{"formula": "amorphous Ga-Zn-O with Ga:Zn = 5:1", "case": "Ga atom (bonded to 4 O; 3.96 Å from the defect) at interstitial H (charge -1; as H on metal; nearest metals Zn at 1.6 Å, Ga at 1.7 Å, Ga at 3.0 Å, Ga at 3.1 Å and Ga at 3.6 Å)", "xc": "LAK on r2SCAN geometries", "remark": "such values missed their lab check; a learned potential made the glass; usually not the lowest form at this charge", "NQCC C_Q for Ga-71 [MHz]": -22.8}
{"formula": "amorphous In-Ga-O with In:Ga = 1:2", "case": "Ga atom (bonded to 4 O; 3.67 Å from the defect) at an O vacancy (charge +2; the missing O was bonded to 2 In and 1 Ga; nearest metals In at 2.2 Å, In at 2.3 Å, Ga at 2.8 Å, Ga at 3.3 Å and Ga at 3.5 Å)", "xc": "LAK on r2SCAN geometries", "remark": "such values missed their lab check; a learned potential made the glass; includes a lasting rearrangement of the glass", "NQCC C_Q for Ga-71 [MHz]": 29.4}
{"formula": "amorphous Ga-Zn-O with Ga:Zn = 2:1", "case": "Ga atom (bonded to 4 O; 3.41 Å from the defect) at an O vacancy holding two H (charge +2; as one H on metal and a hydroxyl; the missing O was bonded to 2 Ga and 2 Zn; nearest metals Ga at 1.9 Å, Zn at 1.9 Å, Ga at 2.4 Å, Zn at 2.5 Å and Zn at 3.3 Å)", "xc": "HSE06 on r2SCAN geometries", "remark": "such values missed their lab check; a learned potential made the glass", "NQCC C_Q for Ga-71 [MHz]": 15.0}
{"formula": "amorphous In-Ga-O with In:Ga = 2:1", "case": "Ga atom (bonded to 5 O at 1.86 to 2.06 Å), defect-free, melt-quenched sample 5", "xc": "LAK on r2SCAN geometries", "remark": "such values missed their lab check; a learned potential made the glass", "NQCC C_Q for Ga-71 [MHz]": 12.9}
{"formula": "amorphous phase of In-Ga-Zn-O with 1:2:1 cation stoichiometry", "case": "Ga atom (bonded to 4 O; 3.50 Å from the defect) at interstitial H (charge -1; as H on metal; nearest metals Ga at 1.6 Å, Ga at 2.7 Å, Zn at 2.7 Å, Zn at 3.0 Å and Zn at 3.3 Å)", "xc": "HSE06 on r2SCAN geometries", "remark": "such values missed their lab check; a learned potential made the glass; usually not the lowest form at this charge", "NQCC C_Q for Ga-71 [MHz]": -22.5}
{"formula": "amorphous Ga-Zn-O with Ga:Zn = 1:5", "case": "Ga atom (bonded to 4 O; 3.84 Å from the defect) at an O vacancy holding one H (charge -1; as H on metal; the missing O was bonded to 2 Ga and 1 Zn; nearest metals Ga at 1.4 Å, Ga at 1.6 Å, Zn at 1.7 Å, Zn at 3.2 Å and Zn at 3.3 Å)", "xc": "DFT (r2SCAN)", "remark": "such values missed their lab check; a learned potential made the glass; it may ionize in a larger cell; metals trap two of the electrons, and in HSE06 such forms are almost never as stable as charge +1", "NQCC C_Q for Ga-71 [MHz]": -22.5, "EFG tensor asymmetry": 0.49}
{"formula": "amorphous Ga-Zn-O with Ga:Zn = 1:1", "case": "Ga atom (bonded to 4 O; 3.66 Å from the defect) at an O vacancy holding one H (charge -1; as H on metal; the missing O was bonded to 2 Ga and 1 Zn; nearest metals Ga at 1.2 Å, Ga at 1.8 Å, Zn at 2.1 Å, Ga at 3.4 Å and Ga at 3.7 Å)", "xc": "LAK on r2SCAN geometries", "remark": "such values missed their lab check; a learned potential made the glass; metals trap two of the electrons", "NQCC C_Q for Ga-71 [MHz]": -20.2}
{"formula": "amorphous phase of In-Ga-Zn-O with 3:1:2 cation stoichiometry", "case": "Ga atom (bonded to 4 O; 3.80 Å from the defect) at an O vacancy holding one H (charge -1; as H on metal; the missing O was bonded to 1 In and 2 Zn; nearest metals Zn at 1.8 Å, Zn at 2.0 Å, In at 2.1 Å, In at 3.3 Å and Ga at 3.4 Å)", "xc": "LAK on r2SCAN geometries", "remark": "such values missed their lab check; a learned potential made the glass; it may ionize in a larger cell; metals trap two of the electrons, and in HSE06 such forms are almost never as stable as charge +1", "NQCC C_Q for Ga-71 [MHz]": 14.6}
{"formula": "amorphous phase of In-Ga-Zn-O with 2:3:1 cation stoichiometry", "case": "Ga atom (bonded to 5 O; 3.20 Å from the defect) at interstitial H (charge -1; as a hydroxyl; nearest metals Ga at 2.4 Å, Zn at 2.6 Å, In at 2.8 Å, Ga at 3.0 Å and Ga at 3.1 Å)", "xc": "LAK on r2SCAN geometries", "remark": "such values missed their lab check; a learned potential made the glass; metals trap two of the electrons, and in HSE06 such forms are almost never as stable as charge +1; includes a lasting rearrangement of the glass", "NQCC C_Q for Ga-71 [MHz]": 18.5}
{"formula": "amorphous Ga-Zn-O with Ga:Zn = 1:2", "case": "Ga atom (bonded to 4 O; 2.38 Å from the defect) at interstitial H (charge +1; as a hydroxyl; nearest metals Ga at 2.4 Å, Zn at 2.5 Å, Zn at 2.5 Å, Zn at 2.7 Å and Zn at 2.7 Å)", "xc": "HSE06 on r2SCAN geometries", "remark": "such values missed their lab check; a learned potential made the glass; includes a lasting rearrangement of the glass", "NQCC C_Q for Ga-71 [MHz]": 14.6}
{"formula": "amorphous Ga2O3", "case": "Ga atom (bonded to 4 O at 1.79 to 1.87 Å), defect-free, quenched sample 8", "xc": "LAK on r2SCAN geometries", "remark": "such values missed their lab check; a learned potential made the glass", "NQCC C_Q for Ga-71 [MHz]": 25.3}
{"formula": "InGaZnO4 quenched into the amorphous state at 3 K ps⁻¹", "case": "Ga atom (bonded to 4 O; 3.06 Å from the defect) at an O vacancy with one H 3.4 Å away (charge -1; as H on metal; the missing O was bonded to 2 Ga and 2 Zn; the metals nearest to the vacant site are Zn at 1.3 Å, Zn at 1.6 Å, Ga at 2.3 Å, In at 2.8 Å and Ga at 3.2 Å)", "xc": "HSE06 on r2SCAN geometries", "remark": "such values missed their lab check; a learned potential made the glass; it may ionize in a larger cell; metals trap two of the electrons, and in HSE06 such forms are almost never as stable as charge +1; the sign means little, as η is near 1", "NQCC C_Q for Ga-71 [MHz]": -6.7}